DFT results

Formula  Symmetry  Theory  Result
Ge3 N8 Si3  R3  MACE-MPA-0+D3(BJ) (machine-learned potential)  shear modulus (Hill average) 119.0 GPa; Young's modulus (Hill average) 303.2 GPa; elastic constant C11 410.1 GPa; elastic constant C12 145.0 GPa; elastic constant C13 115.9 GPa; elastic constant C33 444.0 GPa
Al4 Ni3 Ru1  Im$\bar{3}$m  PET-OMat-S (machine-learned potential)  shear modulus (Hill average) 79.44 GPa; Young's modulus (Hill average) 206.4 GPa; highest zone-centre vibration of the computed cell 389.4 cm⁻¹; energy of mixing from RuAl and NiAl in the Pm-3m structure -27.66 meV/atom; Poisson's ratio (Hill average) 0.299; longitudinal speed of sound in a polycrystal 6.570 km/s
Ge2 In1 O7 Y1  C2  MACE-MPA-0 (machine-learned potential)  shear modulus (Hill average) 43.14 GPa; Young's modulus (Hill average) 115.6 GPa; highest zone-centre vibration of the computed cell 833.8 cm⁻¹
C2 Si1 Ti1  R3m  PET-MAD-S 1.6+D3(BJ) (machine-learned potential)  shear modulus (Hill average) 100.9 GPa; Young's modulus (Hill average) 256.8 GPa; elastic constant C11 373.2 GPa; elastic constant C12 99.75 GPa; elastic constant C13 92.63 GPa; elastic constant C33 375.7 GPa
Fe2 Pd1 Pt1  Pmmm  PET-OMat-S (machine-learned potential)  shear modulus (Hill average) 124.1 GPa; Young's modulus (Hill average) 189.3 GPa; Poisson's ratio (Hill average) -0.237; longitudinal speed of sound in a polycrystal 3.988 km/s; transverse speed of sound in a polycrystal 3.079 km/s; elastic Debye temperature 415.4 K
Al5InGa2Te3Se5  Pm  MACE-MPA-0+D3(BJ) (machine-learned potential)  shear modulus (Hill average) 16.27 GPa; Young's modulus (Hill average) 40.98 GPa; highest zone-centre vibration of the computed cell 397.4 cm⁻¹; energy of mixing from In6Ga2Te3Se5 and Al6Ga2Te3Se5 in the Pm structure 0.490 meV/atom; Poisson's ratio (Hill average) 0.259
Ge1 O6 Si1 Sn1  P1  rigid-ion Morse (force field)  shear modulus (Hill average) 13.04 GPa; Young's modulus (Hill average) 29.43 GPa; highest zone-centre vibration of the computed cell 1003 cm⁻¹; energy of mixing from SnSi2O6 and SnGe2O6 in the C2 structure 4.650 meV/atom; Poisson's ratio (Hill average) 0.128; longitudinal speed of sound in a polycrystal 2.917 km/s
Nb1 O8 Sc2 Ta1  C222  MACE-MPA-0 (machine-learned potential)  shear modulus (Hill average) 48.81 GPa; Young's modulus (Hill average) 132.8 GPa; highest zone-centre vibration of the computed cell 820.9 cm⁻¹; Poisson's ratio (Hill average) 0.360; longitudinal speed of sound in a polycrystal 6.677 km/s; transverse speed of sound in a polycrystal 3.122 km/s